When Mo(C6H6)2 adsorbed on a full inhibitor layer of acetic acid (bound by AcOH + OH* → C2H3O2* + H2O; 3.4 per nm²) on a-SiO2 (4.1 OH/nm²) (surface cell area 1.45 nm²) is calculated with transition-state theory on HSE06-D3(BJ)//r2SCAN+rVV10 (remark: not checked against measurements; a structure isn't fully relaxed; one patch of a glass that a learned potential made; the slab has a lower form; with estimated vibrations), the activation energy for molecular desorption from the Arrhenius equation at 250 °C is 0.63 eV, the base-10 logarithm of the rate constant for desorption of the intact molecule in s⁻¹ at 150 °C is 8.9, the base-10 logarithm of the rate constant for desorption of the intact molecule in s⁻¹ at 250 °C is 10.3 and the base-10 logarithm of the rate constant for desorption of the intact molecule in s⁻¹ at 350 °C is 11.3.